First-principles data

Crystal; Symmetry; Case; Method; Work function [eV]
D0a Ni3Ta; -; (100) slab, Ni3Ta-terminated, with Ni3Ta beneath; r2SCAN; 4.89
Co2Ge2Lu; I4/mmm, no. 139; (001) slab, Lu-terminated, with Ge beneath; r2SCAN; 2.93
Sc2NiCuGa4; Amm2; (100) surface, ending in ScCu over Ga; r2SCAN; 3.29
B4Ir5Sr2; Fmmm, no. 69; (010) slab, terminated by a half-occupied layer of Sr2Ir, with 2 B beneath; r2SCAN; 2.60
Al12Ca3Rh4; P63/mmc, no. 194; (10-11) slab, Al-terminated, with Al and 2 Ca beneath; r2SCAN; 3.34
L21 AlHfNi2; -; (111) slab, Ni-terminated, with Al beneath; r2SCAN; 4.15
AgMgSn2Te4; P2/m; (100) surface, ending in half a plane of AgMg over 2 Te; r2SCAN+rVV10; 4.45
Sc3AlO; Cmcm; (130) surface, ending in Al over 3 Sc; r2SCAN; 3.22